Silicon at an interstitial site (Si_{i}) in Ge-I (charge state +2) was studied in HSE06 (partly with r2SCAN force constants) + T-matrix (remark: not checked against measurements; from a small supercell, whose images affect the defect strongly), where its lowest resonant phonon-scattering frequency (sharp or broad, from the scattering phase shifts) equals 3.8 THz.

Within HSE06 (partly with r2SCAN force constants) + T-matrix, interstitial Ni in alpha-Al2O3 (R-3c) (charge +2, 2 unpaired electrons) (remark: not checked against measurements; the defect's scattering is probably a little low; a charged defect's resonance can depend on the cell's size; leaves out scattering by the defect's spin or reorientation) is found to have a lowest resonant phonon-scattering frequency (sharp or broad, from the scattering phase shifts) of 6.0 THz.

Within r2SCAN + T-matrix, gold at an interstitial site (Au_{i}) in 3C-SiC (charge state +1) (remark: not checked against measurements; the defect's scattering is probably a little low; a charged defect's resonance can depend on the cell's size) is found to have a lowest resonant phonon-scattering frequency (sharp or broad, from the scattering phase shifts) of 2.2 THz.

A vacancy on O's site in β-Ga2O3 (C2/m) (threefold (two octahedral Ga neighbors) O site, charge +2) was studied in r2SCAN + T-matrix (remark: not checked against measurements; the defect's scattering is probably a little low; a charged defect's resonance can depend on the cell's size; a lower structure may have been missed; this charge state may not be the stable one), where its lowest resonant phonon-scattering frequency (sharp or broad, from the scattering phase shifts) equals 2.0 THz.

Within PBEsol (partly with r2SCAN force constants) + T-matrix, Sc on Zn's site in ZnInGaO4 (R3m) (ordered model, charge +1) (remark: not checked against measurements; the defect's scattering is probably a little low; a charged defect's resonance can depend on the cell's size; the real, disordered material conducts heat much less well) is found to have a lowest resonant phonon-scattering frequency (sharp or broad, from the scattering phase shifts) of 2.9 THz.

Within HSE06 (partly with r2SCAN force constants) + T-matrix, a substitutional lanthanum dopant (LaC) in C (Fd-3m, no. 227) (charge-neutral, 1 unpaired spin) (remark: not checked against measurements; leaves out scattering by the defect's spin or reorientation; rough, as its electronic state depends on the k-points; the force constants are rough) is found to have a lowest resonant phonon-scattering frequency (sharp or broad, from the scattering phase shifts) of 4.5 THz.